With one-shot HSE06 on r2SCAN+rVV10 orbitals and geometries, we obtain for an unsupported 6-cation-layer HfO2 (001) slab cleaved from the monoclinic P21/c phase (2×1 cell, bare, doped with 2 Gd for Hf and 1 O vacancy per 53 Å² cell, dopants in the outermost cation layer) (remark: the same calculation in r2SCAN+rVV10 missed its lab check; includes a lasting rearrangement of the host; the doped film is only metastable with the dopants in the middle) an energy change on dopant segregation from the film center (negative if energetically preferred) of -1.047 eV per Gd. With one-shot HSE06 on r2SCAN+rVV10 orbitals and geometries, we obtain for a free-standing (101) slab of tetragonal (P42/nmc) ZrO2 with 6 cation layers (Miller indices based on a 3.6 × 3.6 × 5.2 Å unit cell, unpassivated, 2 Gd_Zr + 1 V_O per 45 Å² cell, Gd in the first subsurface cation layer) (remark: the same calculation in r2SCAN+rVV10 missed its lab check; the doped film is only metastable with the dopants in the middle) an energy change on dopant segregation from the film center (negative if energetically preferred) of -0.432 eV per Gd. With r2SCAN+rVV10, we obtain for a free-standing (101) slab of tetragonal (P42/nmc) Hf0.5Zr0.5O2 with 6 cation layers (indexed on a 3.6 × 3.6 × 5.2 Å cell, Hf and Zr in alternate planes, bare, doped with 2 Gd for Hf and 1 O vacancy per 45 Å² cell, dopants in the second cation layer) (remark: this method missed its lab check; the doped film is only metastable with the dopants in the middle) an energy change on dopant segregation from the film center (negative if energetically preferred) of -0.511 eV per Gd.